Computed values

rhombohedral KHP2O6 (R32, No. 155) by PBE+D3(BJ) => formation energy per atom -1.1 eV atom⁻¹
β′-NbRu by r2SCAN meta-GGA => formation energy per atom -0.2 eV atom⁻¹
rhombohedral TiNbCo4Al2 (R-3m, No. 166) by PET-OMat-S (machine-learned potential) => formation energy per atom -0.5 eV atom⁻¹
monoclinic Hf2NbTiSi4 (Pm, No. 6) by DFT (PBEsol) => formation energy per atom -0.8 eV atom⁻¹
orthorhombic TiIrCoAl (Pmmm, No. 47) by DFT-LDA (remark: doubtful: it includes the strain energy of another functional's geometry) => formation energy per atom -0.8 eV atom⁻¹
orthorhombic ScPb2TaO6 (Amm2, No. 38) by r2SCAN meta-GGA => formation energy per atom -2.6 eV atom⁻¹
rhombohedral NbMn2Ni (R-3m, No. 166) by DFT (PBE) => formation energy per atom 0.0 eV atom⁻¹
ZrWSe2S2 (P3m1) by DFT-LDA (remark: doubtful: it includes the strain energy of another functional's geometry) => formation energy per atom -1.0 eV atom⁻¹
orthorhombic TaNbC2 (Pmma, No. 51) by DFT (PBEsol) => formation energy per atom -0.6 eV atom⁻¹
monoclinic ZrTiN2 (Cm, No. 8) by PET-OMat-S (machine-learned potential) => formation energy per atom -1.7 eV atom⁻¹
tetragonal Ni6InAs (P4/mmm, No. 123) by MACE-MPA-0 (machine-learned potential) => formation energy per atom -0.1 eV atom⁻¹
rhombohedral ScInN2 (R-3m, No. 166) by RPBE => formation energy per atom -0.6 eV atom⁻¹
trigonal Pb2ZnI6 (P3m1, No. 156) by DFT-LDA => formation energy per atom -0.9 eV atom⁻¹
monoclinic SiPS3 (Pc, No. 7) by r2SCAN+rVV10 => formation energy per atom -0.3 eV atom⁻¹
hexagonal NiCuSn2 (P-6m2, No. 187) by DFT (PBEsol) => formation energy per atom -0.2 eV atom⁻¹
trigonal GaBNAs (P3m1, No. 156) by PET-OMat-S (machine-learned potential) (remark: doubtful: it includes the strain energy of another functional's geometry) => formation energy per atom -0.3 eV atom⁻¹